Computed values

compound	symmetry	case	functional	result
B4ScW2	Immm, #71	-	PBEsol	formation energy from the elements -0.70 eV per atom
Al6GaP7	I-4m2, #119	-	r²SCAN	directionally averaged hole effective mass (harmonic mean) 0.353 m₀
CoGa	P213, #198	-	PBEsol	near-Fermi-level density of states (DOS, window half-width ≈ 0.2 eV) 0.919 states/eV per atom; spin polarisation of the electronic states near the Fermi level -20.42 %; largest local spin magnetic moment μ_spin 0.403 μ_B
hexagonal cadmium telluride	-	-0.5% [0001] uniaxial strain	HSE06	mean transverse normal strain 0.139 %